Calculated properties

Q: What does PBEsol ΔSCF on r²SCAN+rVV10 geometries give for a surface Hf atom (bonded to 6 O, and to O of the adsorbate; 2.0 Å below the adsorbate-free surface's top heavy atom) beside adsorbed atomic O on hydroxylated m-HfO<sub>2</sub>(-111) with 2.3 terminal OH, 2.3 bridging OH and 2.3 H<sub>2</sub>O per nm² (surface coverage 0.76 nm⁻²) (remark: its lab check passed, but had no case like this; less sure for a transition metal in a compound)?
A: The ΔE<sub>B</sub>(Hf 4f7/2) relative to the substrate line is 0.06 eV.